Compound & Symmetry & Functional & Formation enthalpy [eV per atom] & measured \\
\hline
tetragonal tungsten silicide & - & DFT-PBEsol & -0.45 & formation enthalpy = -94.1 kJ/mol, or -0.325 eV/atom (298 K) \\
Ba24ZrSn7O40 & I-4m2 & DFT-HSE06 & -2.41 & - \\